DFT results

hybrid DFT (HSE06) predicts that As on N's site next to Fe on Ga's site in wurtzite GaN (P63mc) (charge +1, spin 2, about C3v symmetry, nucleus: Ga with 3 N at 1.92 to 1.93 Å and 1 As at 2.32 Å, 3.83 Å from the atom with the most spin, mean of 3 alike) (remark: may be spin-contaminated; the isotropic part lacks core polarization) has a ⁶⁹Ga isotropic hyperfine coupling of 8.23 MHz and a ⁶⁹Ga anisotropic hyperfine parameter b (A∥ = a + 2b) of 0.79 MHz.